1. (10-10)-oriented rhombohedral InCuPd2Sc4 surface (R-3m), 4.1 Å thick film: hybrid DFT (HSE06) density of states within about 0.2 eV of the Fermi level 0.720 states/eV per atom